Within r2SCAN, ThO (space group Fm3̄m) is found to have a density of 12.55 g/cm^3, a ΔE vs. competing phases of 336 meV/atom, a cohesive energy of 7.20 eV per atom and a density of states at the Fermi level of 0.39 per eV per atom.
Hg₂MoO₄ (space group Cmcm) was studied in r2SCAN, where its electron density-of-states effective mass equals 1.01 m0, its effective electron mass mn* in the direction of lowest mass equals 0.50 m0, its maximum directional electron effective mass equals 1.63 m0, its energy separation to the next conduction band at the CBM equals 0.85 eV, its hole DOS mass equals 1.03 m0 and its mh* along the lightest direction equals 0.71 m0.
Within an independent-particle absorption spectrum (r2SCAN, shifted to HSE06's gap), KAsP₂O₈ (space group P3̄) is found to have a Δn(589 nm) of 0.053, a refractive index at 589 nm of 1.65 and a calculated blueshift of the optical absorption onset from the electronic band gap of 0.30 eV.
Within r2SCAN+rVV10, for the best-conducting or the mean polarisation, Ta₂Si₃Te (space group Cmcm) (remark: above a zero of ε1 at 0.86 eV that is too damped to count) is found to have an Epl of the lowest plasmon mode (best-conducting or average polarization) of 19.90 eV.
Li₂ZnGa (space group F4̄3m) was studied in r2SCAN+rVV10, where its second-highest principal plasma energy divided by the highest equals 1.
Within HSE06, TlC₂O₂ (space group C2/m) is found to have a calculated min. direct gap of 2.87 eV.
Within r2SCAN, LiAlO2 (space group P3m1) is found to have a calculated min. direct gap of 7.12 eV.
Within r2SCAN, MgRuAl₂ (space group P4/mmm) is found to have a calculated band gap Eg of 0.00 eV.